DFT results

crystal  symmetry  system  functional  remark  result
low quartz (silicon(IV) oxide)  -  Bi incorporated on the Si sublattice, lowest formation energy configuration for each q  r²SCAN  the supercell may bias an open shell's anisotropy; not checked against measurements  lowest principal value of the elastic dipole (positive if it expands the crystal) (charge 0) -0.6 eV; middle principal value of the elastic dipole (positive if it expands the crystal) (charge 0) 7.3 eV; highest principal value of the elastic dipole (positive if it expands the crystal) (charge 0) 9.0 eV
loss of one H atom from adsorbed CHC(CF3)O to the Rh(111) surface, leaving CC(CF3)O* and H*  -  -  harmonic transition-state theory on optB88-vdW//rev-vdW-DF2  the same calculation in rev-vdW-DF2 missed its lab check on barriers  log10 of the forward rate constant in s⁻¹ (200 °C) 7.9; log10 of the forward rate constant in s⁻¹ (300 °C) 8.8; log10 of the forward rate constant in s⁻¹ (400 °C) 9.5; log10 of the backward rate constant in s⁻¹ (300 °C, per site at unit coverages) 8.2
4H-carborundum  P63mc  complex formed by a Si vacancy defect and O incorporated on the C sublattice, 4H polytype, charge -1, spin 1/2, on the hexagonal site of C and the quasi-cubic site of Si, about C1 symmetry, nucleus: C with 4 Si at 1.88 to 1.90 Å, 2.92 Å from the atom with the most spin  HSE  -  isotropic ¹³C hyperfine coupling a 20.2 MHz; axial ¹³C hyperfine coupling b (A∥ = a + 2b) 3.98 MHz; net spin on the atom (in its Voronoi cell) 0.037 electrons; net s spin on the atom (in its PAW sphere) 0.003 electrons; net p spin on the atom (in its PAW sphere) 0.020 electrons
CaCd2  P63/mmc  r2SCAN structure  LAK + Boltzmann transport with a constant mean free path  not checked against measurements  transverse orbital magnetoresistance Δρ/ρ (averaged over three axes, with field times mean free path at 100 T nm) 4.6 %; transverse orbital magnetoresistance Δρ/ρ (averaged over three axes, with field times mean free path at 1000 T nm) 82 %; longitudinal orbital magnetoresistance Δρ/ρ (averaged over three axes, with field times mean free path at 100 T nm) 2.0 %; longitudinal orbital magnetoresistance Δρ/ρ (averaged over three axes, with field times mean free path at 1000 T nm) 24 %